Computed values

| formula | system | functional | remark | log10 of the reactive uptake coefficient at 300 °C, excluding site blocking by the layer |
|---|---|---|---|---|
| the reaction HCOOH* → CHOH* + O* on Mo(110) precovered with 2.3 acac per nm² | 1.75 nm² cell, acac: acetylacetonate | harmonic transition-state theory on r2SCAN+rVV10//rev-vdW-DF2 | the same calculation in rev-vdW-DF2 missed its lab check on clean surfaces' barriers; the layer has a lower arrangement that the search missed; any barrier to entering the layer is left out | 0.0 |
| the reaction H2O* → OH* + H* on Ru(10-15) precovered with 1.8 (EtCp) per nm² | 1.69 nm² cell | harmonic transition-state theory on r2SCAN+rVV10//rev-vdW-DF2 | the same calculation in rev-vdW-DF2 missed its lab check on clean surfaces' barriers; any barrier to entering the layer is left out | -0.3 |
| CH$_3$OH* dissociation to CH$_3$O* + H* on Cl/Rh(211) with 5.6 Cl atoms/nm² | slab area 1.07 × 10⁻¹⁴ cm² per cell | harmonic transition-state theory on rev-vdW-DF2 | this method missed its lab check on clean surfaces' barriers; any barrier to entering the layer is left out | -4.1 |